Computed values

rhombohedral In₂Pt₃P₂ (R3̄m, No. 166), neutral In vacancy (VIn), In-rich by r2SCAN+rVV10 -> formation energy 2.21 eV
orthorhombic Ge₄TeSe₃ (Pmn2₁, No. 31), H interstitial (Hᵢ) by r2SCAN+rVV10, against HSE06's band edges -> defect's deepest level, from the nearer band edge 0.36 eV, defect's donor level, below the conduction-band bottom 0.52 eV, defect's acceptor level, above the valence-band top 0.36 eV, formation energy of interstitial H⁺ at the valence-band top 1.27 eV
tetragonal AlTiY (I4/mmm, No. 139) by DFT (r2SCAN) -> bulk modulus 72 GPa
orthorhombic Si₆Se (Pmma, No. 51) by hybrid DFT (HSE06) -> calculated least direct gap 0.17 eV, calculated band gap with spin-orbit coupling 0.17 eV